Simulation summary

formula, space group, system, functional, remark, result
CrRuIrGa, "F-43m, #216", "(110) surface plane, 6.3 Å film", PBEsol+SOC, not the ground state, work function Φ 4.80 eV
CdSnHg2Se4, "Pmn2_1, #31", "(110) surface plane, 11.4 Å film", HSE12s, -, calculated smallest direct gap 1.669 eV